formula	space group	system	theory	remark	result
cubic CrFeCoGe	No. 216	-	DFT-PBEsol	doubtful	density of states within about 0.2 eV of the Fermi energy 1.146 states/eV per atom; ⟨vF⟩ 1.458 10⁵ m/s; spin polarisation near the Fermi level 5.09 %; Hill shear modulus 86.91 GPa; Hill Young's modulus EH 228.7 GPa; elastic stiffness constant C11 277.7 GPa
ZrAgZn2	F-43m	-	MS2	-	density of states within about 0.2 eV of the Fermi energy 0.357 states/eV per atom; ⟨vF⟩ 6.512 10⁵ m/s
triclinic InPOTeSe2	No. 1	-	DFT-HSE06	-	compression modulus 16 GPa
CsGaSe2-mC16	-	at the lattice parameters of CsAlSe2	DFT-HSE06	-	theoretical minimum direct energy gap 3.577 eV